hexagonal VRbBr3 in P6_3/mmc, No. 194, using the RbVCl3 cell parameters by PBE → magnetic moment 0.60 Bohr magnetons per atom
monoclinic VInAs2I2 in Cm, No. 8 by PBE+D3(BJ) → magnetic moment 0.15 Bohr magnetons per atom
β-MnO2 in P42/mnm by LDA+U → magnetic moment 0.00 Bohr magnetons per atom
tetragonal Ni9PtCo2 in P4/mmm, No. 123 by PBE → magnetic moment 0.78 Bohr magnetons per atom